Compound, Space group, Case, Functional, Remark, Result
AlPd2Cu, Fm-3m, -, HSE06 hybrid DFT, -, lowest zone-center optical phonon frequency (negative if imaginary) 145.2 cm-1
CuIr4Ta3, "Pmmm, No. 47", -, PET-MAD-S 1.6 (machine-learned potential), -, bulk modulus B 232 GPa
NaLiTe, F-43m, -, AM05, without LO-TO splitting, highest Γ-point phonon frequency 229 cm-1
Ag2BeSnTe4, "I-42m, No. 121", sheared by +2.25% between the [100] and [001] axes, r2SCAN+D3(BJ)-ATM, -, density of states N(E) averaged over approximately EF ± 0.2 eV 0.088 states/eV per atom; strain energy 1.027 meV per atom; shear stress σs 0.495 GPa
TiSnO4, I41md, -, r2SCAN meta-GGA, -, cell volume per atom 11.3 Å3/atom
AsGa2InP2, "Imm2, No. 44", -, DFT-LDA, -, E_form -0.31 eV per atom
AlGaN2, "P4/mmm, No. 123", under an applied pressure of 6 GPa, HSE06 hybrid DFT, without LO-TO splitting, highest Γ-point phonon frequency 700 cm-1
AlGa3O8Zn2, "R-3m, No. 166", -, GW (G0W0 from r2SCAN), -, calculated band gap 5.23 eV
CaCs2O8S2, "R-3m, No. 166", -, r2SCAN meta-GGA, without LO-TO splitting, highest Γ-point phonon frequency 1202 cm-1
CGaHfW, "P-3m1, No. 164", -, AM05, -, cell volume per atom 14.3 Å3/atom
Zr2VC3, P-3m1, -, WC, -, density of states N(E) averaged over approximately EF ± 0.2 eV 0.407 states/eV per atom
Cd2MgO6Zn3, "P3m1, No. 156", -, HSE06 hybrid DFT, -, calculated band gap 1.50 eV
Cd3Mg4S6Se, "R3m, No. 160", -, DFT (PBEsol), -, effective mass of electrons 0.19 m_0
M-type LuO4Ta, -, under uniaxial strain of -1.5% in the [001] direction, r2SCAN+rVV10, -, strain energy 2.521 meV per atom; axial stress under uniaxial loading (tensile positive) -4.574 GPa
InSTl, "Cmcm, No. 63", -1.6% (001) biaxial strain, PET-OMAD-S (machine-learned potential), -, strain energy 3.566 meV per atom; direction-averaged in-plane stress σip (positive for tension) -1.401 GPa
HfTaAg, P4/nmm, -, DFT (PBEsol), -, "C33 202.2 GPa; C44 83.10 GPa; directionally averaged bare plasma frequency 4.821 eV; in-plane Drude plasma frequency 5.277 eV; bare c-axis plasma frequency ωp,c 3.748 eV; directionally averaged resistivity–mean free path product 9.843 10⁻¹⁶ Ω m²"